According to DFT (r2SCAN), the (0001) facet of Be2HfN2 (P6_3/mmc, #194) has a surface energy of 1.12 J/m2.
At the DFT (r2SCAN) level, Hf5NbC6 (P-3m1, #164) shows a shear modulus of 202 GPa and a Young's modulus of 480 GPa.